Calculated properties

| crystal | case | functional | remark | zinc-67 quadrupolar coupling C_Q [MHz] |
|---|---|---|---|---|
| a-InGaZnO$_{4}$ (low density, 5.53 g/cc) | Zn atom (bonded to 4 O; 3.45 Å from the defect) at an O vacancy holding one H (charge +1; as H on metal; the missing O was bonded to 1 Ga and 2 Zn; nearest metals Ga at 1.7 Å, Zn at 1.8 Å, Zn at 2.4 Å, Zn at 3.3 Å and Zn at 3.4 Å) | HSE06 on r²SCAN geometries | such values missed their lab check; a learned potential made the glass | 32.7 |